DFT results

Task: estimate the r2SCAN0 result for Ga3AlZn4P4O4 (P1) (remark: doubtful: it includes the strain energy of another functional's geometry).
Answer: E_mix (ref. ZnGaPO and ZnAlPO, both Pca21) 0.291 meV atom⁻¹